Within HSE, the Si 2p3/2 core level of Cu2HgSiS4 (Pmn21) is found to have a core-level binding energy referenced to the VBM of 100.50 eV.
Within r2SCAN+U, MgO6Ti2V (R3) (temp. 600 K) is found to have a median mean free path of heat carriers of 14 nm, a κ-weighted median phonon speed of 4.4 km/s and a median τph (heat carriers) of 2.7 ps.
Conduction electrons in TlI-type SSn was studied in r2SCAN + SOC (remark: The undoped crystal's own electrons and holes change the coefficient by 10 μV/K or more up to 10¹⁸ per cm³ at 600 K and up to 10¹⁹ at 900 K, and the second set's often at heavier doping and lower temperature too. Those values, of which some even have their sign reversed, hang on the gap, and on giving electrons and holes the same relaxation time. r2SCAN usually makes a gap too narrow. HSE06 gives these bands a gap of 0.55 eV), where its peak relaxation-time-normalized power factor at room temperature with S at least 100 μV K⁻¹ in absolute value equals 4.2 ×10¹⁰ W/(m K² s) and its peak relaxation-time-normalized power factor at 600 K with S at least 100 μV K⁻¹ in absolute value equals 12 ×10¹⁰ W/(m K² s).
Conduction electrons in half-Heusler CoSbTi was studied in r2SCAN + SOC (remark: The undoped crystal's own electrons and holes change the coefficient by 10 μV/K or more up to 10¹⁹ per cm³ at 900 K, and the second set's often at heavier doping and lower temperature too. Those values hang on the gap, and on giving electrons and holes the same relaxation time. HSE06 gives these bands a gap of 1.40 eV), where its maximum power factor divided by relaxation time at room temperature equals 19 ×10¹⁰ W/(m K² s), its maximum power factor divided by relaxation time at 600 K equals 52 ×10¹⁰ W/(m K² s) and its maximum power factor divided by relaxation time at 900 K equals 79 ×10¹⁰ W/(m K² s).
Within HSE, the inner-shell 3d5/2 electrons of Te atoms in ordered Mg0.5Cd0.5Te (I-42d) is found to have a core-level binding energy referenced to the VBM of 568.55 eV.
Within r²SCAN, B5Ba3O14PZn (Pmn21) is found to have a largest electro-optic tensor element rij of 1.52 pm/V, a max. electro-optic FOM (n³r) of 7.42 pm/V and a largest electro-optic n³r normalised to the permittivity along the field of 0.87 pm/V.
N2Pt (Pa-3) was studied in r²SCAN, where its highest polar LO phonon frequency equals 654 1/cm.
MgCu2-type Al2La was studied in r²SCAN, where its position of the strongest Raman peak equals 108 1/cm.
B12Y (Fm-3m) was studied in r²SCAN, where its root-mean-square displacement of Y along one axis at 298 K equals 0.054 Å and its root-mean-square displacement of B along one axis at 298 K equals 0.063 Å.
Ag2BaS4Zr (I222) was studied in r2SCAN+rVV10, where its mean Ag on-site force constant equals 64 N/m, its mean Ba on-site force constant equals 56 N/m, its mean Zr on-site force constant equals 262 N/m and its mean S on-site force constant equals 114 N/m.
Within r²SCAN, Sr3Ta2O8 (C2/c) is found to have a specific heat at constant volume at 298 K of 0.339 J/(g K).
Conduction electrons in BBrO3Pb2 (P321) was studied in r2SCAN + SOC, where its maximum power factor divided by relaxation time at room temperature equals 13 ×10¹⁰ W/(m K² s), its maximum power factor divided by relaxation time at 600 K equals 31 ×10¹⁰ W/(m K² s) and its maximum power factor divided by relaxation time at 900 K equals 42 ×10¹⁰ W/(m K² s).
Within r2SCAN+U, Dy2Co(SO4)2(TeO3)2 (P-1) (remark: 4f levels left out) is found to have a calculated Eg^dir of 3.72 eV and a calculated E_gap with SO coupling of 3.66 eV.
Within r²SCAN, Ca3LiO6Ru (R-3c) is found to have a Li-projected ⟨ωph⟩ of 293 1/cm, a Ca-projected ⟨ωph⟩ of 218 1/cm, a Ru-projected ⟨ωph⟩ of 270 1/cm and an O-projected ⟨ωph⟩ of 394 1/cm.
Al7BN8 (Cm) was studied in r²SCAN (remark: signs depend on the cell's orientation), where its piezoelectric matrix element e31 (stress-charge form) equals 0.04 C/m2, its piezoelectric matrix element e32 (stress-charge form) equals 0.41 C/m2, its piezoelectric matrix element e33 (stress-charge form) equals -0.36 C/m2 and its piezoelectric matrix element e35 (stress-charge form) equals 0.09 C/m2.
Within GGA-PBEsol, AuMn2 (I4/mmm) is found to have a plasma frequency per spin channel of 2.6 eV, a single-spin density of states at the Fermi energy of 0.19 per eV per atom, an electron–phonon coupling constant λ for each spin channel of 0.19 and a transport EPC parameter in each spin channel of 0.21.